DFT results

Q: What does PET-OMat-S (machine-learned potential) give for tetragonal MnFe4Al3 (space group #123) (-2% uniaxial strain along [001])?
A: The energy relative to the unstrained cell is 2.368 meV/atom and the uniaxial stress, positive in tension is -3.231 GPa.

Task: estimate the r2SCAN+D3(BJ) result for trigonal Hf2Pt2S3Se5 (space group #156) (+2% uniaxial strain along [1-100]).
Answer: energy relative to the unstrained cell 3.662 meV/atom and uniaxial stress, positive in tension 2.680 GPa

Q: What does PET-OMat-S (machine-learned potential) give for tetragonal ZrPd5Ga (space group #123) (-1% uniaxial strain along [001])?
A: The energy relative to the unstrained cell is 0.608 meV/atom and the uniaxial stress, positive in tension is -1.180 GPa.

Q: What does MACE-MPA-0 (machine-learned potential) give for Co2Ag3Cu3 (space group Amm2) (+4.5% shear strain between [010] and [001])?
A: The energy relative to the unstrained cell is 5.660 meV/atom and the shear stress is 2.824 GPa.

Task: estimate the PET-OMat-S (machine-learned potential) result for tetragonal TiCo8 (space group #139) (-2.4% uniaxial strain along [001]).
Answer: energy relative to the unstrained cell 2.585 meV/atom and uniaxial stress, positive in tension -3.029 GPa

Task: estimate the CHGNet 0.3.0+D3(BJ) (machine-learned potential) result for orthorhombic Bi3NbO7 (space group #20) (+0.8% biaxial strain in the (010) plane).
Answer: energy relative to the unstrained cell 0.774 meV/atom and mean in-plane stress, positive in tension 1.020 GPa

Q: What does Stillinger-Weber (force field) give for monoclinic Zn2SSe (space group #8) (+0.5% uniaxial strain along [100])?
A: The energy relative to the unstrained cell is 0.136 meV/atom and the uniaxial stress, positive in tension is 0.419 GPa.

Q: What does PET-OMAD-S (machine-learned potential) give for cubic Zr4Rh4SbAs3 (space group #215) (-1.5% uniaxial strain along [001])?
A: The energy relative to the unstrained cell is 1.689 meV/atom and the uniaxial stress, positive in tension is -1.974 GPa.